DFT results

1. low-density a-InGaZnO4 model with ρ = 4.75 g·cm⁻³, O atom (neighbours Ga at 1.86 Å (which has 3 O), Zn at 1.95 Å (4 O), In at 2.16 Å (5 O); 2.8 Å from the defect) at an O vacancy holding two H (charge 0; as two H on metals; the missing O was bonded to 2 In, 1 Ga and 1 Zn; nearest metals Zn at 2.0 Å, Ga at 2.4 Å, In at 2.5 Å, In at 2.5 Å and Ga at 3.3 Å): DFT (r2SCAN) (remark: not checked against measurements; a learned potential made the glass; with the core hole its sign may differ) initial-state O 1s binding-energy shift (relative to its element's mean in the defect-free film) 0.06 eV, initial-state O 1s binding-energy shift (relative to the same atom without the defect) 0.21 eV